Calculated properties

Calculations on Ca2LaYNi8 in R3m with DFT (r2SCAN) yield an E_f of -0.23 eV atom⁻¹. With PET-MAD, we obtain for the (114) surface of La3Cu4Ge4 in Immm a non-dissociative H2 adsorption energy for structures optimised and evaluated with a machine-learning interatomic potential of -0.20 eV and a MLIP energy of adjacent coadsorbed H2 fragments (MLIP-relaxed structures) of -0.87 eV. Calculations on a crystal of WS2 grown at anion share 0 and a temperature of 900 °C, with tantalum doping of 10^17 per cm³ with HSE06 defect energies in mass action yield a log10 p (cm^-3) of 16.30 and a μ − μ_sat of -1.65 eV. With DFT (r2SCAN), we obtain for In(OH)2F in Cc a magnetic moment per atom of 0.00 μ_B/atom. Calculations on a (10-1)-oriented surface of Mg3Co2O6 in C2/m (treated as non-magnetic) with DFT (r2SCAN) yield a valence band maximum below the vacuum level of 4.48 eV. Calculations on FeCoAs2 in Pmn21 with DFT (r2SCAN) (remark: the magnetic order is undecided) yield a magnetic moment per atom of 0.24 μ_B/atom. With HSE06+D3, we obtain for Sc2O2ICl in Pmmn a magnetic moment per atom of 0.00 μ_B/atom. Calculations on Ni2Np3B2N3 in I4/mmm with DFT (r2SCAN) yield a magnetic moment per atom of 1.11 μ_B/atom.